{"formula": "SrHgF5", "sg": "C2/c", "xc": "r2SCAN", "energy above the ground-state hull [meV/atom]": 62, "E_coh per atom [eV per atom]": 3.43, "ρ_calc [g/cm3]": 4.81, "SOC-corrected formation energy [eV per atom]": -2.489}